Calculated properties

compound  symmetry  case  functional  Voronoi spin population of the atom [electrons]
4H-SiC  P63mc  Be–P defect pair (Be_Si–P_Si), 4H polytype, charge 0, spin 1/2, on the hexagonal site of Si and the quasi-cubic site of Si, about C1 symmetry, nucleus: Si with 4 C at 1.86 to 1.90 Å, 1.86 Å from the atom with the most spin, the 3rd highest in isotropic coupling's size of 3 such  PBEsol on HSE06 geometries  0.006
monoclinic HfO2  P21/c  N on O's site next to Ta on Hf's site, charge -1, spin 1/2, on the O site with 4 Hf at a mean 2.20 Å, about C1 symmetry, nucleus: Hf with 7 O at 2.05 to 2.24 Å, 3.44 Å from the atom with the most spin  PBEsol on HSE06 geometries  0.018